DFT results

An O atom (bonded to 2 Si at 1.61 to 1.64 Å with an angle of 149°; 2.4 Å from the defect's centre; 0.4 Å into the amorphous SiO2 from the interface) at interstitial H (charge +1; 0.6 Å into the Si from the interface) in a stack of SiO2/Si(110) was studied in HSE06 (remark: one small model of the interface), where its IAO partial charge on O in the ground state equals -0.90 e. An O atom (bonded to 2 Si at 1.65 to 1.66 Å with an angle of 147°; 2.5 Å from the defect's centre; 1.2 Å into the amorphous SiO2 from the interface) at a Si dangling bond (backed by two Si and one Ge, a model of the Pb1 centre) with added OH (charge 0; 0.2 Å into the amorphous SiO2 from the interface) in a stack of SiO2/Si0.75Ge0.25(001) system with the in-plane lattice parameter fixed to that of Si was studied in HSE06 (remark: one small model of the interface; the alloy is an ordered stand-in), where its IAO partial charge on O in the ground state equals -0.91 e.